formula; space group; case; method; result
hexagonal TiAl(11-20); #187; 8.6 Å thick film; DFT (PBE); electronic DOS in a window of about ±0.2 eV centered on the Fermi energy 0.925 states/eV per atom
orthorhombic Cs2Pt3S2Se2(110); #42; 11.2 Å thick film; MACE-MPA-0+D3(BJ) (machine-learned potential); surface energy per unit area 0.95 J m-2